Calculated properties

We ran GW (G₀W₀@PBE) on a nanosheet of SnInBiTe₄ and found that its calculated minimum direct energy gap is 1.014 eV.
We ran GGA-PBEsol on Ta5Fe (space group Cmmm) (spins ferromagnetic) and found that its density of states within about 0.4 eV of the Fermi energy is 0.928 states/eV per atom, its spin polarisation near the Fermi level is 2.81 % and its maximum atom-resolved spin moment is 0.369 Bohr magnetons.